Computed values

crystal; theory; remark; log10 k_fwd (s⁻¹ per site, unit coverages) at 200 °C; log10 k_fwd (s⁻¹ per site, unit coverages) at 300 °C; log10 k_fwd (s⁻¹ per site, unit coverages) at 400 °C; lg(k_rev/s⁻¹) at 300 °C, site-normalised, unit coverages
reaction of Ru(CH2CHCH2)* with O* forming Ru* and CH2CHCH2O* on Ru(0001); harmonic transition-state theory on RPBE//rev-vdW-DF2; "the saddle is only one stage's, and another may be higher; DFT didn't follow the whole path"; -12.9; -8.5; -5.4; 4.6